At the GGA-PBE level, Sn$_4$S$_7$Se in R3m (+0.75% uniaxial strain along [1-100]) shows a conduction-band effective mass of 0.43 m_0.
At the GGA-PBEsol level, 8H-ZnS in P63mc (at 6 GPa) shows a conduction-band effective mass of 0.18 m_0. When ZnS (phase not stated) at ambient pressure is measured, the electron mass is 0.28 m_e (at Γ).
At the GGA-PBE level, Sc$_3$GaN$_4$ in C2/m shows a conduction-band effective mass of 0.33 m_0.
According to optB88-vdW, InCuCl$_4$ in P2/m has a conduction-band effective mass of 0.55 m_0.
According to GGA-PBE, cobalt antimony sulfide in P2$_1$3 (-1% uniaxial strain along [001]) has a conduction-band effective mass of 4.53 m_0.
At the GGA-PBEsol level, HfSi$_3$O$_8$ in Cmmm shows a conduction-band effective mass of 0.75 m_0.
According to GGA-PBE, Sc2AlN3 in C2/m (remark: doubtful) has a conduction-band effective mass of 0.31 m_0.
According to PBE+D3, Al$_2$Ga$_2$Sb$_3$As in Pm (remark: doubtful: the gap is so narrow that the bands may be inverted) has a conduction-band effective mass of 0.03 m_0.
According to GLLB-SC, phosphorus pentafluoride in P6$_3$/mmc (+4.5% shear strain between [1-100] and [0001]) has a conduction-band effective mass of 0.82 m_0.
According to PBEsol+D3, pyrite-type tin dioxide (at 8 GPa) has a conduction-band effective mass of 0.12 m_0. In experiments on SnO2 (P42/mnm) at ambient pressure, the electron mass is 0.3 m_e (density-of-states).
According to GGA-PBEsol, Sn$_2$TiHfO$_8$ in P3m1 (+1.5% uniaxial strain along [0001]) (remark: doubtful) has a conduction-band effective mass of 5.62 m_0.
At the r²SCAN level, Zn$_4$MgO$_5$ in C2/m (+2.25% uniaxial strain along [001], other dimensions held) shows a conduction-band effective mass of 0.24 m_0.
At the PBE+D3(BJ) level, Sn$_3$HfS$_8$ in C2/m (+0.5% biaxial strain in the (100) plane) shows a conduction-band effective mass of 0.47 m_0.
According to SCAN, Li$_4$TeSeO$_8$ in Amm2 has a conduction-band effective mass of 0.72 m_0.
According to LDA, AlGa$_2$N$_3$ in P3m1 (-1.5% uniaxial strain along [11-20]) has a conduction-band effective mass of 0.23 m_0.
At the GGA-PBEsol level, ZnHgCd$_2$S$_4$ in Cm shows a conduction-band effective mass of 0.10 m_0.
According to PBE+D3(BJ), Bi$_4$S$_3$Te$_3$ in Cm (+0.8% biaxial strain in the (100) plane) has a conduction-band effective mass of 0.27 m_0.
At the GGA-PBEsol level, MgCd3S4 in Amm2 shows a conduction-band effective mass of 0.15 m_0.
According to r²SCAN, SnSi2O6 in C222 (at 2.5 GPa) has a conduction-band effective mass of 0.62 m_0.
According to r²SCAN, AlB2N2P in P3m1 has a conduction-band effective mass of 0.40 m_0.
According to r²SCAN, SnTi$_3$Y$_4$O$_{14}$ in R$\bar{3}$m (+3% shear strain between [1-100] and [11-20]) (remark: doubtful) has a conduction-band effective mass of 1.58 m_0.
According to PBE+D3(BJ), ZnCdMgO$_3$ in P3m1 (-1% biaxial strain in the (11-20) plane) has a conduction-band effective mass of 0.21 m_0.
According to GFN1-xTB (tight binding), GeSi$_2$ in P3m1 (+2% uniaxial strain along [0001], other dimensions held) has a conduction-band effective mass of 0.33 m_0.
According to GGA-PBEsol, 14H-silicon carbide (at 5 GPa) has a conduction-band effective mass of 0.46 m_0. As measured, SiC (α, P63mc) at ambient pressure has an electron mass of 0.6 m_e (averaged effective mass).
At the r²SCAN level, V$_4$SrCs$_2$O$_{12}$ in P4/mmm (-3% uniaxial strain along [001]) shows a conduction-band effective mass of 2.35 m_0.
At the GGA-PBEsol level, 3R-RhCuO$_2$ shows a conduction-band effective mass of 0.53 m_0.
According to GFN1-xTB (tight binding), Mo$_4$S$_7$Se in P3m1 (at 1 GPa) (remark: doubtful: it relaxed to a cell whose proportions differ from the given one's by over 8%) has a conduction-band effective mass of 0.82 m_0.
According to PBE+D3(BJ), Sn$_2$SSe$_3$ in P3m1 (-2.25% biaxial strain in the (0001) plane) has a conduction-band effective mass of 0.30 m_0.
According to LDA, SiPCl in Ima2 has a conduction-band effective mass of 0.68 m_0.
According to r²SCAN, petedunnite (ZnCaSi$_2$O$_6$) in C2/c (+2.25% shear strain between [100] and [010]) has a conduction-band effective mass of 0.42 m_0.
At the GFN1-xTB (tight binding) level, GeSi$_7$C$_8$ in R3m shows a conduction-band effective mass of 0.41 m_0.
According to TPSS, MgZn3O4 in I-42m has a conduction-band effective mass of 0.21 m_0.